Computed values

[r2SCAN with HSE06 band edges] CoSi2 contact on AlP(110) (remark: this method failed a lab check: a barrier's change between two contacts on one III–V crystal; this method failed a lab check: a barrier's change between two nitrides or other such compounds on Si or Ge): Schottky barrier height for electrons = 0.83 eV, Schottky barrier height for holes = 1.42 eV
[r2SCAN+rVV10 with HSE06 band edges] monolayer HfSe2 on Pb(111) (remark: this method failed a lab check: a barrier's change between two contacts, against spectra): Schottky barrier height for electrons = 0.20 eV, Schottky barrier height for holes = 0.936 eV
[r2SCAN+rVV10 with HSE06 band edges] phosphorene monolayer on an Al(100) electrode (remark: this method failed a lab check: a barrier's change between two contacts, against spectra): Schottky barrier height for electrons = 0.468 eV, Schottky barrier height for holes = 1.05 eV
[r2SCAN with HSE06 band edges] TaS2 on 4H-SiC(000-1) (remark: this method failed its lab check): Schottky barrier height for electrons = 2.27 eV, Schottky barrier height for holes = 0.86 eV